| Compound | Space group | Functional | Result |
|---|---|---|---|
| C₈H₁₅F₃N₄O₄ | P2₁ | HSE06 hybrid DFT | calculated least direct gap 6.58 eV; calculated band gap with spin-orbit coupling 6.57 eV |
| Tl2Sc2HfTe6 | C2/m | r2SCAN+rVV10 | formation energy -1.04 eV/atom |
| intermetallic TaNbPd₂ | Pmmm | r2SCAN meta-GGA | interband ε2 (3 eV) 13; interband ε2 (5 eV) 13 |
| intermetallic Zr₅RhZn₄ | P4/mmm | r2SCAN meta-GGA | colour CIELAB (L*) 80; colour CIELAB (a*) -2; colour CIELAB (b*) 5; colour CIELAB (C*) 6 |
| K3NaU3S8 | R-3m | r2SCAN+rVV10 | electron density of states mass 6.8 m_e; effective density of conduction states at 300 K 4.4e+20 per cm³; distance to the next conduction band of its spin 0.00 eV; distance to the conduction bottom of the other spin 0.92 eV; hole mass 7.9 m_e; hole density of states mass 8.6 m_e |
| scandium vanadium oxide Sc₃VO | P4/mmm | r2SCAN meta-GGA | calculated band gap 0.00 eV |
| RbInF₄·2H₂O | C2/c | r2SCAN meta-GGA | formation energy -2.00 eV/atom |
| C₁₅H₁₅NO | P2₁ | r2SCAN+rVV10 | formation energy -0.05 eV/atom |